Simulation summary

| crystal | symmetry | system | method | result |
|---|---|---|---|---|
| NiPd | P-6m2 | - | revTPSS | electronic density of states near the Fermi level (within about 0.2 eV) 1.818 states/eV per atom; spin polarization around the Fermi energy -82.65 %; largest local magnetic moment (spin contribution) 0.830 Bohr magnetons |
| MgCdZn2O4 | Amm2 | +2.4% biaxial (001) strain at constant perpendicular cell length | PBE | electron effective mass m* 0.17 m0 |